First-principles data

crystal; symmetry; case; theory; remark; result; expt.
tricopper arsenide (Cu3As); Pm-3n; -; LDA; doubtful; DOS within ~0.2 eV of EF 0.294 states/eV per atom; -
Ca2HfBiO6; R3; -; GGA-PBEsol; -; "unit-cell parameter a 5.719 Å; lattice parameter c 14.66 Å; theoretical density 6.762 g/cm3; ⟨dNN⟩ 2.136 Å"; -
stannite copper zinc germanium sulfide; -; uniaxially strained by +3% along [001]; HSE; -; computed Eg 1.78 eV; unstrained Cu2ZnGeS4 (stannite, I-42m): band gap = 2.25 eV (300 K, direct)
SrMgBi4O8; Cm; -; r²SCAN; doubtful; direction-averaged hole mass mh (harmonic mean) 1.589 m_0; -
Ti-W-Cu compound Ti4WCu3; P4/mmm; -; PBEsol+DMFT; -; "largest paramagnetic-state d-shell local moment at long times 0.620 μB; max. d-shell μ_inst 1.753 μB; quasiparticle mass enhancement 1/Z 1.441"; -
Pd-Pt-Ag-Zn compound PdPtAgZn; I4/mmm; -; HSE; -; atomic volume 15.2 Å³/atom; -
Mn-Al-Pb compound MnAl6Pb2; P-62m; -; MACE-MPA-0 (machine-learned potential); doubtful: it relaxed to a cell whose proportions differ from the given one's by over 8%; atomic volume 19.6 Å³/atom; -
AuNiS2; C2/c; -; GGA-PBEsol; -; atomic volume 16.6 Å³/atom; -
As2 Ba3 S8; P-3m1; (0001) in-plane biaxial strain of +0.75%; LDA; -; direction-averaged hole mass mh (harmonic mean) 0.774 m_0; -
COS; R3m; at 4.5 GPa; r²SCAN+D3(BJ); -; direction-averaged hole mass mh (harmonic mean) 2.443 m_0; -
niobium iridium nickel silicide (Nb3IrNi3Si5); R3m; -; MACE-MPA-0 (machine-learned potential); without LO-TO splitting; maximum zone-center phonon frequency (no LO-TO splitting) 297 cm-1; -
H4 I1 In1 Na2 O4; P4/nmm; -; DD-RSH-CAM; -; computed direct gap Eg,dir 6.223 eV; -
Co-Pd-Pt compound CoPdPt; Imm2; -; MACE-MPA-0 (machine-learned potential); -; "GH 73.63 GPa; Hill-averaged Young's modulus 196.5 GPa; ν (Hill average) 0.334; polycrystalline P-wave velocity 4.592 km s⁻¹; transverse sound velocity vt of the polycrystalline aggregate 2.292 km s⁻¹; elastic-constant Debye temperature TD 315.9 K"; -
GaB3N2P2; -; sheet, +1% uniaxial strain in its plane, at right angles to a shortest lattice vector; WC; -; conduction band minimum below the vacuum level 3.48 eV; -
Ag4 C4 N4 S1 Te3; Pm; (001) in-plane biaxial strain of +3%; GW (G0W0 from HSE06); -; "onset of the high-absorption region (α ≥ 10/μm) 3.974 eV; reflectivity R(λ = 589 nm) 12.01 %; RI at 589 nm 2.061; RI at 193 nm 2.231; absorption index k at 193 nm 1.492"; -
Pd-Co-Sn compound Pd4Co3Sn2; C2/m; -; HISS; -; computed Eg 0.00 eV; -
Sn3Pb4Si3; Imm2; -; HSE; -; computed Eg 0.00 eV; -
K2SrCd2Te4; C2/m; -2.4% biaxial strain in the (010) plane; r²SCAN; doubtful; direction-averaged hole mass mh (harmonic mean) 0.642 m_0; -
NaCuIn2Se4; Aem2; -; HSE; doubtful: it includes the strain energy of another functional's geometry; relative energy E_rel (reference: I-42m ordering) 33.13 meV atom⁻¹; -
Cs2 La2 Se3 Te1; P3m1; -; GGA-PBEsol; without LO-TO splitting; maximum zone-center phonon frequency (no LO-TO splitting) 177 cm-1; -
zirconium platinum boride (Zr2Pt6B); Fm-3m; -; optB88-vdW; -; E_f -0.76 eV atom⁻¹; -
Br1 Cs2 F6 Fe1; I4/mmm; uniaxially strained by -2.4% along [110]; HSE12; -; computed Eg 3.59 eV; -
Ti-Ta-Ir-Ni compound TiTaIrNi5; Pmm2; under biaxial strain of -1.5% in the (010) plane, other dimensions fixed; HSE; -; computed Eg 0.00 eV; -
wurtzite CdO; P63mc; -; HSE; -; computed Eg 1.12 eV; CdO (Fm-3m): optical gap = 2.3 eV